Computed values

Within r2SCAN meta-GGA, an O atom (bonded to 2 In and 2 Zn; 3.89 Å from the defect) at interstitial H (charge +1; as a hydroxyl; nearest metals Zn at 2.2 Å, In at 2.5 Å, In at 2.6 Å, Ga at 2.6 Å and In at 2.7 Å) in amorphous-phase InGaZnO4 (remark: such values missed their lab check; a learned potential made the glass) is found to have a ¹⁷O NMR quadrupolar coupling parameter C_Q of -1.67 MHz and an asymmetry η_Q of the quadrupole coupling tensor of 0.51.